Calculations on an unsupported (101) film with a thickness of 3 nm, made of copper dialuminide in I4/mcm (48 atomic layers, Al termination top and bottom, bulk-truncated d$_{12}$(Al–Cu) = 0.34 Å, 300 K, I ∥ [1$\bar{1}$$\bar{1}$], site-projected within atomic spheres) with DFT-r2SCAN yield a share of the ballistic conductance (layer 7 from the top, Al) of 1.3 %, a share of the ballistic conductance (layer 8 from the top, Cu) of 3.5 %, a share of the ballistic conductance (layer 9 from the top, Al) of 1.5 %, a share of the ballistic conductance (layer 10 from the top, Al) of 1.5 %, a share of the ballistic conductance (layer 11 from the top, Cu) of 3.5 % and a share of the ballistic conductance (layer 12 from the top, Al) of 1.4 %.